{"formula": "third transition state in the aqueous cleavage of the Ge-Si bond of Ge(OH)₃-SiH₃ (a cluster model of SiGe) by OH⁻ with N(CH₃)₄⁺", "case": "3 further explicit waters, etchant at 1 mol/L, its parts already together, associative path; at this point: H transfer", "xc": "ωB97M-V/SMD//B3LYP-D4", "charge of the central Ge in Knizia's intrinsic atomic orbital scheme [e]": 1.75, "IAO partial charge of the leaving silicon atom [e]": -0.07}
{"formula": "intermediate in the aqueous cleavage of the Ge-Ge bond of GeH-Ge at a corner of a ten-atom cage cut from germanium and capped with H, as on a (111) face (a cluster model of germanium) by OH⁻", "case": "3 further explicit waters, etchant at 1 mol/L, direct path with no adduct; at this point: with the bond broken and a new group on the center", "xc": "ωB97M-V/SMD//B3LYP-D4", "charge of the central Ge in Knizia's intrinsic atomic orbital scheme [e]": 0.56, "IAO partial charge of the leaving germanium atom [e]": -0.39, "Wiberg index of the Ge–O bond just formed": 0.72}